{"compound": "Pd/Si-terminated Fe2P-type Pd2Si(0001) roughened by 0.5 monolayer of its own atoms on random lattice sites", "system": "mean of 2 samples, cut with its top layer 1.75 Å above the next (Pd/Si) layer, termination variant 1, 145 Å² surface cell", "method": "r2SCAN + Boltzmann transport", "remark": "this method missed its lab check on pure metals", "complement of the specularity parameter, 1 - p (0 for specular scattering)": 0.713, "thickness-normalized surface resistivity contribution, Δρ·t per surface, thick film [μΩ cm nm]": 35.56}
{"compound": "a-InGaZnO (In:Ga:Zn = 10:1:1)", "system": "O atom (neighbours In at 2.11 Å (which has 4 O), In at 2.19 Å (6 O), In at 2.20 Å (5 O); 3.16 Å from the defect) at an O vacancy holding one H (charge -1; as H on metal; the missing O was bonded to 3 In; nearest metals In at 2.1 Å, In at 2.2 Å, In at 2.4 Å, Ga at 2.9 Å and In at 3.5 Å)", "method": "LAK ΔSCF on r2SCAN geometries", "remark": "not checked against measurements; a learned potential made the glass; it may ionize in a larger cell; metals trap two of the electrons, and in HSE06 such forms are almost never as stable as charge +1; includes a lasting rearrangement of the glass; without the cell's charged background, about 0.2 eV higher per unit of positive charge", "O 1s core-level binding energy shift relative to the O average in the defect-free film [eV]": -0.51}
{"compound": "isolated Cu adatom on Ta(100)", "method": "r2SCAN+rVV10", "remark": "this method missed its lab check on metal adatoms", "atomic adsorption energy with respect to the isolated atom (negative means binding) [eV]": -4.004}
{"compound": "Ru deposition on an Ru(0001) substrate by thermal ALD with sequential exposures to RuCl4 and then Si2H6", "system": "doses: 10 Pa for 2 s then 100 Pa for 10 s, with 5 s purges", "method": "a mean-field microkinetic model on r2SCAN+rVV10//rev-vdW-DF2 (worse than guessing on published processes)", "remark": "this model missed its lab check; some by-products' volatility is assumed; the precursor may be bound too weakly, as this method favours another spin; self-limited growth", "net areal density of Ru atoms added per cycle at 300 °C [atoms/nm²]": 9.2}
{"compound": "As-terminated In0.5Ga0.5As(001) capped with Al2O3", "system": "As atom (bonded to 1 Al at 2.43 Å, 1 Ga at 2.44 Å and 1 In at 2.61 Å; 4.5 Å from the defect's centre; 1.0 Å into the In0.5Ga0.5As from the interface) at an As dangling bond (backed by one Al, one Ga and one In) (charge -1; 0.8 Å into the In0.5Ga0.5As from the interface) in a stack", "method": "HSE06", "remark": "one small model of the interface; the alloy is an ordered stand-in", "q_As (IAO, ground state) [e]": -0.42}
{"compound": "amorphous Ga-Zn-O with Ga:Zn = 5:1", "system": "Ga atom (bonded to 5 O; 3.86 Å from the defect) at interstitial H (charge -1; as a hydroxyl; nearest metals Ga at 2.3 Å, Zn at 2.4 Å, Ga at 2.5 Å, Ga at 2.6 Å and Ga at 2.7 Å)", "method": "HSE06 on r2SCAN geometries", "remark": "such values missed their lab check; a learned potential made the glass; metals trap two of the electrons, and in HSE06 such forms are almost never as stable as charge +1; includes a lasting rearrangement of the glass", "⁷¹Ga NMR quadrupolar coupling parameter C_Q [MHz]": 16.9}
{"compound": "fluorite-type LuH2", "space_group": "Fm-3m", "system": "r2SCAN structure", "method": "LAK", "Fermi velocity averaged over the Fermi surface [×10⁵ m/s]": 8.17}
{"compound": "amorphous Si36O75H6 cell representing SiO2 with one OH per six silicon atoms", "system": "reaction Si-OH + H2 → Si-H + H2O of one molecule with one Si-OH bond, at one 1.61 Å bond picked as typical, with the attacked Si bonded to 4 O, and the leaving O to 1 H and 1 Si at an angle of 127° to the bond", "method": "r2SCAN+rVV10", "remark": "barely checked against measurements; the glass is a bond-switching model; probably about 0.2 eV too low, to judge by coupled cluster on molecules", "transition-state energy relative to the gas-phase molecule and pristine glass [eV]": 2.40, "activation energy Ea from the lowest-energy pre-reaction state at the bond [eV]": 2.52}
{"compound": "amorphous SiO2 with 4.1 OH/nm²", "system": "reaction O-H* + Al(iBu)3 → O-Al(iBu)2* + isobutane (Al(iBu)3 = triisobutylaluminium), 1.45 nm² cell, gas at 10 Pa", "method": "transition-state theory on r2SCAN+rVV10", "remark": "this method missed its lab check on sticking probabilities; one patch of a glass that a learned potential made; the adsorbed and transition states count from slightly different forms of the surface; the reference surface relaxed to a lower form; the slab has a lower form", "Arrhenius activation energy referenced to the adsorbed state at 250 °C [eV]": 0.28, "base-10 logarithm of the Arrhenius A factor for reaction from the adsorbed precursor state in s⁻¹ at 250 °C": 11.7, "base-10 logarithm of the unimolecular rate constant from the adsorbed state in s⁻¹ at 250 °C": 9.1}
{"compound": "amorphous In-Zn oxide (In:Zn = 1:1)", "system": "Zn atom (bonded to 4 O at 1.93 to 2.06 Å), defect-free, quenched sample 3", "method": "r2SCAN", "remark": "such values missed their lab check; a learned potential made the glass", "nuclear quadrupole coupling constant C_Q of ⁶⁷Zn [MHz]": -15.0, "EFG tensor asymmetry": 0.48}
{"compound": "polar orthorhombic ZrO2 (space group Pca2₁)", "system": "(001) film at +3% biaxial strain", "method": "PBEsol", "remark": "not checked against measurements", "lattice constant a [Å]": 5.415, "cell length b [Å]": 5.202, "cell parameter c [Å]": 4.985}
{"compound": "a-InGaZnO (In:Ga:Zn = 2:2:1)", "system": "O atom (bonded to 1 In, 1 Ga and 1 Zn at 1.80 to 2.08 Å), defect-free, quenched sample 4", "method": "HSE06 on r2SCAN geometries", "remark": "such values missed their lab check; a learned potential made the glass", "¹⁷O QCC (C_Q) [MHz]": 4.97}
{"compound": "gaseous TiCpH3", "method": "PBE0-D3(BJ)", "shortest Ti-C bond in the coordination sphere of the central atom [Å]": 2.326, "r_max(Ti–C), central atom to ligand [Å]": 2.338, "r(Ti-H) between the central atom and the ligand [Å]": 1.710, "central Ti atomic charge from intrinsic atomic orbitals [e]": 1.15, "Bader partial charge on the Ti centre [e]": 1.84}
{"compound": "wurtzite-structure GaN containing 12.5 at.% magnesium and 12.5 at.% germanium relative to total cations", "system": "stress-free, one quasi-random Ga36Mg6Ge6N48 cell, single domain", "method": "HSE06", "remark": "not checked against measurements", "piezoelectric tensor element e33 [C/m²]": 0.83, "piezoelectric tensor element e31 [C/m²]": -0.42, "piezoelectric tensor element e15 [C/m²]": -0.29, "e31,f piezoelectric coefficient of a substrate-clamped film [C/m²]": -0.64}
{"compound": "F occupying the oxygen site in underdense a-InGaZnO4 (ρ = 4.75 g cm⁻³)", "system": "charge +1, as a fluoride ion, with F bonded to Ga at 1.86 Å, Zn at 2.08 Å", "method": "r2SCAN", "remark": "a learned potential made the glass", "highest harmonic wavenumber of the defect with the host atoms frozen [cm⁻¹]": 457, "net charge on that F (Bader partitioning) [e]": -0.78}
{"compound": "reaction WOCl4(g) + 5 SiH4(g) → WSi2(s) + 2 SiCl2(g) + SiO(g) + 10 H2(g)", "method": "ωB97M(2) with measured sublimation enthalpies and rev-vdW-DF2's formation energy of the solid", "remark": "the same calculation in ωB97M-V missed its lab check", "change in enthalpy on reaction, ΔH, at 298 K [eV]": 0.82}
{"compound": "one In atom on a free-standing pristine MoS2 monolayer with the trigonal prismatic 1H structure", "system": "where it lands", "method": "r2SCAN+rVV10", "remark": "the spin state depends on the k-mesh", "Hirshfeld spin moment of In [μB]": 0.00, "total spin moment M_tot [μB]": 1}
{"compound": "ordered In0.125Al0.875N", "space_group": "Cm", "system": "sulfur incorporated on the nitrogen sublattice, an ordered alloy, on the 2a site with 4 Al neighbours at a mean 1.94 Å", "method": "HSE06", "remark": "a further charge may be stable; this method missed its lab check", "maximum stable charge state [e]": 1, "lowest stable net charge [e]": 0.00}
{"compound": "*CF2 → *CF + *F over Co(0001)", "method": "r2SCAN+rVV10//rev-vdW-DF2", "remark": "not checked against measurements", "reaction energy with each species adsorbed separately [eV]": -1.38}
{"compound": "isolated slab with 6 metal-atom layers built from bulk P42/nmc HfO2 in the (001) orientation", "system": "indexed on a 3.6 × 3.6 × 5.2 Å cell, with 2 NH3 taken up on each face per 25 Å² cell", "method": "one-shot HSE06 on r2SCAN+rVV10 orbitals and geometries", "remark": "not checked against measurements; it may have no barrier to the lower form; sensitive to the arrangement of H; only metastable; the k-mesh can miss a band edge", "EA (bulk band edge, mean of both faces) [eV]": -1.00}
{"compound": "SiBr4–TiSi2(131) adsorption system (Strukturbericht C54 substrate, Si/Ti termination, Miller indices in the a < b < c setting)", "method": "optB88-vdW//rev-vdW-DF2", "remark": "the same calculation in rev-vdW-DF2 missed its lab check; a pose with a barely broken bond is lower; some starts fell apart, so it may be short-lived", "adsorbate binding energy (negative = attractive) [eV]": -1.05, "formation energy referenced to gas-phase HBr, SiH4 and H2 [eV]": -4.14}
{"compound": "the gas-phase reaction Rh(CO)3 → Rh(CO)2 + CO", "method": "ωB97M(2)//PBE0-D3(BJ)", "remark": "not checked against measurements", "DH_298 (bond dissociation enthalpy) [kJ mol⁻¹]": 139.8}
{"compound": "an O vacancy near the interface of amorphous HfO2 on amorphous Al2O3", "system": "0.1 Å into the amorphous Al2O3 from interface 1, total charge +2, reaction: H in the O vacancy + H on a nearby anion → the vacancy + H2", "method": "HSE06", "remark": "one path at one site in one model; not checked against measurements", "forward activation energy [eV]": 0.73, "activation energy of the reverse reaction [eV]": 1.04, "reaction energy (negative = exothermic) [eV]": -0.32}
{"compound": "gaseous AlMe(OH2)", "system": "name: aqua(methyl)aluminium", "method": "CCSD(T)//ωB97X-D3(BJ)", "remark": "not checked against measurements", "IP_vert [eV]": 6.93, "adiabatic ionisation energy [eV]": 6.60}